Relaxed structures from a DFT study of interstitial As at the 30° Shockley partial in Si (Fd-3m)

They can include metastable forms and reference structures, such as a clean host or a free molecule. Learned potentials proposed many of the starting structures, and made any amorphous part.

The defect in the perfect supercell (AsSi576, charge -1), relaxed in r2SCAN:
577
Lattice="20.0042 -18.8602 0 20.0042 18.8602 0 0 0 15.3993" pbc="T T T"
Si 20.003 -16.497 0
Si 22.225 -15.714 0
Si 15.557 -13.356 -0.001
Si 22.221 -13.357 0.001
Si 17.779 -12.571 0
Si 24.444 -12.574 0.003
Si 11.114 -10.213 -0.001
Si 17.777 -10.214 0
Si 24.424 -10.216 0.01
Si 13.335 -9.428 -0.001
Si 19.999 -9.428 0.001
Si 26.64 -9.425 0.022
Si 13.336 -7.07 0
Si 20.001 -7.071 0.001
Si 26.66 -7.069 0.001
Si 8.892 -6.284 -0.001
Si 15.558 -6.285 0
Si 22.223 -6.284 0.002
Si 28.876 -6.255 0.03
Si 8.891 -3.927 -0.001
Si 15.559 -3.928 0.001
Si 22.224 -3.927 0.001
Si 28.884 -3.904 0.007
Si 35.575 -3.905 0.003
Si 4.447 -3.142 -0.001
Si 11.114 -3.142 0
Si 17.781 -3.143 0.001
Si 24.446 -3.139 0.002
Si 31.111 -3.139 0.009
Si 4.444 -0.786 0
Si 11.114 -0.785 0
Si 17.783 -0.786 0.001
Si 24.448 -0.782 0
Si 37.79 -0.775 0
Si 0.003 0.007 -0.001
Si 6.666 -0.003 0
Si 13.337 0 0
Si 20.005 0.001 0.001
Si 26.67 0.006 0.001
Si 33.341 0.005 0
Si 6.662 2.353 0
Si 20.007 2.359 0.001
Si 26.672 2.363 -0.001
Si 33.34 2.363 -0.001
Si 8.884 3.132 0
Si 15.563 3.133 0.004
Si 22.229 3.146 0
Si 28.895 3.147 -0.001
Si 35.562 3.147 -0.001
Si 8.874 5.487 0.008
Si 15.574 5.488 0.008
Si 22.231 5.503 0
Si 28.896 5.505 -0.001
Si 11.103 6.242 0.015
Si 17.791 6.285 0.002
Si 24.453 6.29 -0.001
Si 31.117 6.29 -0.001
Si 17.802 8.642 0.009
Si 24.454 8.647 -0.001
Si 20.02 9.433 0.003
Si 20.01 11.79 0.001
Si 26.674 11.79 -0.001
Si 15.594 12.605 0.002
Si 22.232 12.576 -0.001
Si 22.229 14.934 -0.001
Si 17.795 15.731 -0.001
Si 11.079 8.582 0.053
Si 13.413 9.457 0.127
Si 13.396 11.798 0.098
Si 18.891 -15.713 1.925
Si 18.889 -13.356 1.925
Si 25.555 -13.359 1.928
Si 14.446 -12.571 1.924
Si 21.111 -12.572 1.926
Si 14.445 -10.213 1.924
Si 21.103 -10.215 1.929
Si 27.767 -10.218 1.932
Si 10.004 -9.427 1.923
Si 16.667 -9.428 1.924
Si 23.322 -9.428 1.934
Si 10.003 -7.07 1.924
Si 16.669 -7.071 1.925
Si 23.332 -7.07 1.927
Si 30 -7.058 1.936
Si 12.225 -6.285 1.924
Si 18.891 -6.286 1.925
Si 25.554 -6.281 1.93
Si 5.558 -3.927 1.924
Si 12.225 -3.928 1.925
Si 18.893 -3.929 1.925
Si 25.556 -3.924 1.927
Si 32.227 -3.904 1.935
Si 7.781 -3.142 1.925
Si 14.448 -3.143 1.925
Si 21.114 -3.141 1.926
Si 27.775 -3.128 1.934
Si 34.454 -3.133 1.928
Si 1.112 -0.782 1.924
Si 7.78 -0.785 1.925
Si 14.449 -0.786 1.925
Si 21.116 -0.784 1.925
Si 27.78 -0.774 1.928
Si 34.453 -0.777 1.926
Si 3.334 0.002 1.925
Si 10.003 -0.001 1.926
Si 16.673 -0.004 1.927
Si 23.337 0.003 1.925
Si 30.005 0.005 1.925
Si 36.676 0.006 1.925
Si 3.332 2.36 1.925
Si 10.002 2.356 1.926
Si 16.676 2.352 1.928
Si 23.34 2.361 1.925
Si 30.006 2.362 1.923
Si 36.673 2.363 1.925
Si 5.555 3.144 1.925
Si 12.229 3.132 1.929
Si 18.896 3.143 1.926
Si 25.561 3.148 1.924
Si 32.228 3.148 1.924
Si 12.228 5.487 1.938
Si 18.901 5.501 1.927
Si 25.563 5.505 1.924
Si 32.228 5.505 1.923
Si 7.773 6.284 1.93
Si 14.455 6.26 1.933
Si 21.122 6.289 1.926
Si 27.785 6.291 1.923
Si 21.128 8.647 1.928
Si 27.786 8.648 1.923
Si 16.709 9.436 1.939
Si 23.347 9.434 1.926
Si 16.679 11.792 1.932
Si 23.342 11.791 1.924
Si 18.902 12.579 1.926
Si 25.564 12.576 1.924
Si 18.897 14.936 1.925
Si 21.12 15.721 1.924
Si 29.982 -9.411 1.961
Si 32.214 -6.254 1.953
Si 14.512 8.611 2.018
Si 20.003 -16.499 3.849
Si 22.225 -15.714 3.85
Si 15.556 -13.355 3.849
Si 17.778 -12.57 3.85
Si 11.113 -10.213 3.848
Si 13.334 -9.428 3.849
Si 13.335 -7.07 3.849
Si 8.893 -6.284 3.849
Si 15.557 -6.286 3.849
Si 8.892 -3.927 3.85
Si 15.559 -3.929 3.849
Si 4.448 -3.14 3.849
Si 17.782 -3.145 3.85
Si 4.446 -0.783 3.849
Si 37.787 -0.781 3.849
Si 0.001 0.004 3.849
Si 6.668 0.002 3.85
Si 33.339 2.364 3.849
Si 22.23 3.145 3.85
Si 28.894 3.149 3.848
Si 35.562 3.148 3.849
Si 22.233 5.503 3.85
Si 28.895 5.506 3.848
Si 24.454 6.29 3.849
Si 31.117 6.29 3.848
Si 24.459 8.647 3.849
Si 26.679 9.433 3.849
Si 26.676 11.79 3.849
Si 22.233 12.578 3.849
Si 22.231 14.935 3.849
Si 17.785 15.722 3.849
Si 22.222 -13.357 3.851
Si 24.444 -12.571 3.852
Si 17.774 -10.213 3.851
Si 24.439 -10.214 3.854
Si 19.994 -9.428 3.852
Si 26.661 -9.426 3.855
Si 20 -7.071 3.851
Si 26.667 -7.069 3.852
Si 22.222 -6.283 3.852
Si 28.887 -6.275 3.858
Si 22.224 -3.926 3.851
Si 28.891 -3.918 3.854
Si 35.567 -3.923 3.851
Si 11.114 -3.143 3.85
Si 24.446 -3.139 3.852
Si 31.111 -3.128 3.858
Si 11.114 -0.786 3.851
Si 17.784 -0.789 3.85
Si 24.448 -0.781 3.85
Si 31.116 -0.773 3.853
Si 13.338 -0.004 3.852
Si 20.005 0.001 3.85
Si 26.669 0.009 3.852
Si 33.34 0.007 3.85
Si 6.667 2.359 3.85
Si 13.34 2.352 3.854
Si 20.008 2.358 3.85
Si 26.671 2.365 3.85
Si 8.89 3.143 3.851
Si 15.565 3.133 3.855
Si 8.888 5.501 3.853
Si 15.569 5.489 3.858
Si 11.111 6.285 3.854
Si 17.79 6.285 3.852
Si 11.114 8.642 3.861
Si 17.808 8.642 3.861
Si 13.333 9.436 3.871
Si 20.025 9.433 3.855
Si 13.344 11.791 3.855
Si 20.013 11.79 3.851
Si 15.564 12.58 3.852
Si 18.891 -15.714 5.774
Si 18.889 -13.356 5.774
Si 25.557 -13.358 5.775
Si 14.446 -12.57 5.774
Si 21.111 -12.571 5.775
Si 14.443 -10.213 5.774
Si 21.106 -10.214 5.775
Si 27.78 -10.215 5.776
Si 10.004 -9.427 5.774
Si 16.664 -9.428 5.774
Si 23.328 -9.428 5.775
Si 30.002 -9.426 5.777
Si 10.003 -7.07 5.774
Si 16.668 -7.071 5.775
Si 23.334 -7.07 5.776
Si 30.006 -7.068 5.776
Si 12.225 -6.286 5.774
Si 18.89 -6.286 5.775
Si 25.555 -6.282 5.776
Si 32.227 -6.279 5.775
Si 5.559 -3.926 5.774
Si 12.226 -3.929 5.775
Si 18.892 -3.929 5.775
Si 25.557 -3.924 5.776
Si 32.23 -3.921 5.774
Si 7.782 -3.141 5.774
Si 14.449 -3.146 5.775
Si 21.113 -3.141 5.776
Si 27.777 -3.133 5.776
Si 34.452 -3.137 5.774
Si 1.112 -0.782 5.774
Si 7.78 -0.784 5.774
Si 14.451 -0.79 5.775
Si 21.116 -0.784 5.776
Si 27.78 -0.776 5.775
Si 34.452 -0.779 5.773
Si 3.335 0.003 5.774
Si 10.003 0 5.775
Si 16.674 -0.008 5.775
Si 23.337 0.003 5.775
Si 30.001 0.013 5.774
Si 36.675 0.005 5.773
Si 16.678 2.348 5.775
Si 3.333 2.36 5.774
Si 10.002 2.358 5.775
Si 23.34 2.361 5.775
Si 30.004 2.368 5.774
Si 36.673 2.362 5.774
Si 5.556 3.145 5.775
Si 12.226 3.141 5.776
Si 18.898 3.142 5.775
Si 25.561 3.15 5.775
Si 32.227 3.149 5.774
Si 12.226 5.499 5.776
Si 18.901 5.5 5.775
Si 25.563 5.506 5.774
Si 32.227 5.506 5.774
Si 7.776 6.288 5.776
Si 14.449 6.282 5.776
Si 21.123 6.288 5.774
Si 27.786 6.29 5.774
Si 14.456 8.641 5.775
Si 21.136 8.646 5.774
Si 27.787 8.648 5.774
Si 16.678 9.433 5.774
Si 23.353 9.434 5.774
Si 16.677 11.791 5.774
Si 23.343 11.791 5.774
Si 18.899 12.578 5.774
Si 25.565 12.577 5.774
Si 18.896 14.935 5.773
Si 21.119 15.721 5.773
Si 20.003 -16.5 7.699
Si 22.225 -15.715 7.699
Si 15.556 -13.356 7.699
Si 22.222 -13.357 7.699
Si 17.778 -12.57 7.699
Si 24.443 -12.571 7.698
Si 11.114 -10.213 7.699
Si 17.774 -10.213 7.698
Si 24.438 -10.214 7.697
Si 13.334 -9.427 7.7
Si 19.994 -9.427 7.698
Si 26.659 -9.426 7.696
Si 13.336 -7.07 7.7
Si 20 -7.07 7.7
Si 26.667 -7.069 7.7
Si 8.892 -6.284 7.699
Si 15.558 -6.285 7.7
Si 22.222 -6.283 7.7
Si 28.888 -6.277 7.695
Si 8.892 -3.927 7.699
Si 15.559 -3.929 7.701
Si 22.224 -3.926 7.701
Si 28.891 -3.919 7.698
Si 35.567 -3.923 7.697
Si 4.448 -3.14 7.698
Si 11.114 -3.143 7.699
Si 17.782 -3.145 7.701
Si 24.445 -3.139 7.7
Si 31.112 -3.128 7.692
Si 4.446 -0.783 7.699
Si 11.114 -0.786 7.699
Si 17.785 -0.789 7.701
Si 24.448 -0.781 7.7
Si 31.116 -0.773 7.696
Si 37.787 -0.781 7.698
Si 0.001 0.003 7.698
Si 6.669 0.002 7.699
Si 13.338 -0.005 7.698
Si 20.005 0.001 7.701
Si 26.669 0.009 7.698
Si 33.34 0.007 7.697
Si 6.667 2.359 7.7
Si 13.341 2.351 7.696
Si 20.008 2.358 7.701
Si 26.672 2.365 7.699
Si 33.34 2.364 7.698
Si 8.89 3.143 7.7
Si 15.565 3.132 7.695
Si 22.23 3.145 7.7
Si 28.894 3.149 7.7
Si 35.562 3.148 7.698
Si 8.888 5.501 7.699
Si 15.57 5.487 7.692
Si 22.233 5.502 7.699
Si 28.896 5.505 7.7
Si 11.111 6.285 7.698
Si 17.789 6.285 7.699
Si 24.454 6.291 7.699
Si 31.117 6.29 7.699
Si 11.115 8.641 7.693
Si 17.806 8.643 7.689
Si 24.459 8.647 7.7
Si 13.332 9.435 7.68
Si 20.023 9.433 7.694
Si 26.679 9.433 7.699
Si 13.344 11.791 7.696
Si 20.012 11.79 7.696
Si 26.676 11.79 7.699
Si 15.564 12.58 7.696
Si 22.233 12.577 7.698
Si 22.23 14.934 7.698
Si 17.785 15.722 7.697
Si 14.509 8.606 9.534
Si 18.891 -15.713 9.623
Si 18.889 -13.356 9.623
Si 25.554 -13.359 9.623
Si 14.446 -12.571 9.624
Si 21.111 -12.572 9.623
Si 14.445 -10.213 9.624
Si 21.103 -10.215 9.621
Si 27.765 -10.219 9.618
Si 10.004 -9.427 9.624
Si 16.667 -9.428 9.625
Si 23.321 -9.428 9.617
Si 29.98 -9.413 9.591
Si 10.003 -7.07 9.624
Si 16.669 -7.071 9.625
Si 23.332 -7.071 9.625
Si 30 -7.06 9.618
Si 12.225 -6.285 9.624
Si 18.891 -6.286 9.626
Si 25.553 -6.281 9.622
Si 32.212 -6.255 9.6
Si 5.558 -3.927 9.623
Si 12.225 -3.928 9.625
Si 18.892 -3.929 9.626
Si 25.556 -3.924 9.625
Si 32.227 -3.904 9.614
Si 7.781 -3.143 9.623
Si 14.448 -3.143 9.625
Si 21.114 -3.141 9.626
Si 27.775 -3.129 9.617
Si 34.454 -3.132 9.619
Si 1.112 -0.782 9.623
Si 7.779 -0.786 9.624
Si 14.449 -0.786 9.626
Si 21.116 -0.784 9.626
Si 27.78 -0.774 9.622
Si 34.452 -0.776 9.621
Si 3.335 0.002 9.623
Si 10.003 -0.002 9.624
Si 16.672 -0.005 9.624
Si 23.337 0.004 9.625
Si 30.004 0.005 9.624
Si 36.676 0.006 9.622
Si 3.332 2.359 9.624
Si 10.002 2.355 9.624
Si 16.675 2.351 9.622
Si 23.339 2.361 9.625
Si 30.006 2.363 9.625
Si 36.673 2.363 9.623
Si 5.555 3.144 9.624
Si 12.229 3.131 9.622
Si 18.895 3.143 9.625
Si 25.561 3.149 9.625
Si 32.228 3.148 9.623
Si 12.226 5.485 9.611
Si 18.901 5.501 9.623
Si 25.562 5.506 9.624
Si 32.228 5.505 9.624
Si 7.772 6.284 9.621
Si 14.455 6.256 9.616
Si 21.122 6.289 9.623
Si 27.785 6.291 9.624
Si 21.126 8.646 9.621
Si 27.787 8.648 9.625
Si 16.706 9.435 9.614
Si 23.347 9.434 9.623
Si 16.678 11.791 9.617
Si 23.342 11.791 9.623
Si 18.901 12.579 9.622
Si 25.564 12.576 9.623
Si 18.896 14.936 9.622
Si 21.119 15.721 9.623
Si 13.418 9.462 11.422
Si 20.003 -16.497 11.548
Si 22.225 -15.714 11.549
Si 15.557 -13.356 11.549
Si 22.221 -13.357 11.549
Si 17.779 -12.571 11.549
Si 24.443 -12.573 11.548
Si 11.114 -10.213 11.549
Si 17.777 -10.214 11.549
Si 24.422 -10.216 11.541
Si 13.335 -9.428 11.549
Si 19.999 -9.428 11.549
Si 26.637 -9.425 11.527
Si 13.336 -7.07 11.549
Si 8.892 -6.284 11.549
Si 15.558 -6.285 11.55
Si 28.877 -6.257 11.524
Si 8.892 -3.927 11.549
Si 28.885 -3.906 11.544
Si 35.576 -3.903 11.544
Si 4.447 -3.143 11.548
Si 11.114 -3.142 11.549
Si 24.446 -3.139 11.55
Si 31.111 -3.139 11.54
Si 4.444 -0.786 11.548
Si 11.114 -0.785 11.55
Si 37.79 -0.775 11.548
Si 0.004 0.007 11.548
Si 6.666 -0.003 11.549
Si 26.67 0.007 11.549
Si 33.341 0.005 11.547
Si 6.661 2.352 11.549
Si 26.672 2.363 11.549
Si 33.34 2.363 11.548
Si 15.563 3.131 11.546
Si 22.229 3.146 11.55
Si 28.895 3.147 11.549
Si 35.562 3.147 11.548
Si 8.875 5.486 11.542
Si 15.575 5.486 11.543
Si 22.231 5.503 11.549
Si 28.896 5.505 11.549
Si 11.102 6.239 11.534
Si 17.791 6.284 11.549
Si 24.452 6.29 11.549
Si 31.118 6.29 11.549
Si 11.079 8.581 11.497
Si 17.8 8.641 11.543
Si 24.454 8.647 11.549
Si 20.017 9.433 11.546
Si 26.675 9.433 11.549
Si 13.396 11.8 11.456
Si 20.01 11.79 11.547
Si 26.674 11.79 11.549
Si 15.596 12.606 11.549
Si 22.231 12.576 11.548
Si 22.229 14.933 11.548
Si 17.794 15.731 11.548
Si 20.001 -7.071 11.55
Si 26.659 -7.068 11.551
Si 22.223 -6.284 11.55
Si 15.559 -3.928 11.55
Si 22.224 -3.927 11.551
Si 17.781 -3.143 11.55
Si 17.783 -0.786 11.55
Si 24.448 -0.782 11.55
Si 31.118 -0.779 11.551
Si 13.337 0 11.55
Si 20.005 0.001 11.55
Si 13.336 2.357 11.552
Si 20.006 2.359 11.55
Si 8.884 3.132 11.55
Si 18.892 -15.714 13.473
Si 18.89 -13.357 13.474
Si 25.545 -13.371 13.475
Si 14.446 -12.571 13.473
Si 21.112 -12.572 13.474
Si 27.662 -10.252 13.473
Si 14.446 -10.213 13.474
Si 21.109 -10.215 13.475
Si 10.003 -9.427 13.473
Si 16.668 -9.428 13.474
Si 23.329 -9.428 13.476
Si 29.844 -9.402 13.48
Si 10.003 -7.07 13.474
Si 16.669 -7.071 13.475
Si 23.332 -7.071 13.476
Si 29.894 -7.063 13.477
Si 12.225 -6.285 13.474
Si 18.891 -6.285 13.475
Si 25.553 -6.281 13.476
As 32.226 -6.338 13.475
Si 5.558 -3.927 13.473
Si 12.225 -3.928 13.474
Si 18.892 -3.929 13.475
Si 25.556 -3.924 13.475
Si 32.229 -3.889 13.475
Si 7.781 -3.142 13.474
Si 14.448 -3.143 13.475
Si 21.114 -3.141 13.475
Si 27.776 -3.132 13.475
Si 34.463 -3.138 13.473
Si 1.111 -0.782 13.473
Si 7.78 -0.785 13.474
Si 14.449 -0.786 13.475
Si 21.116 -0.784 13.475
Si 27.78 -0.776 13.474
Si 34.449 -0.779 13.473
Si 3.333 -0.001 13.474
Si 10.003 0 13.475
Si 16.672 -0.002 13.475
Si 23.337 0.004 13.475
Si 30.003 0.006 13.474
Si 36.675 0.004 13.473
Si 3.328 2.355 13.474
Si 10.004 2.357 13.475
Si 16.674 2.355 13.475
Si 23.339 2.361 13.475
Si 30.006 2.363 13.473
Si 36.672 2.361 13.473
Si 5.548 3.135 13.474
Si 18.895 3.143 13.475
Si 25.56 3.148 13.474
Si 32.228 3.147 13.473
Si 12.225 3.152 13.474
Si 12.226 5.516 13.475
Si 18.899 5.501 13.475
Si 25.562 5.505 13.474
Si 32.228 5.505 13.473
Si 14.466 6.244 13.475
Si 7.765 6.258 13.474
Si 21.12 6.289 13.474
Si 27.784 6.29 13.473
Si 14.516 8.585 13.474
Si 21.122 8.646 13.474
Si 27.786 8.648 13.473
Si 12.219 9.287 13.47
Si 16.719 9.45 13.477
Si 23.343 9.434 13.474
Si 16.685 11.802 13.475
Si 23.341 11.791 13.473
Si 18.906 12.584 13.474
Si 25.563 12.576 13.473
Si 18.899 14.94 13.473
Si 21.121 15.722 13.473
Si 31.118 -0.778 15.396
Si 13.336 2.358 15.397
Si 26.676 9.433 15.398
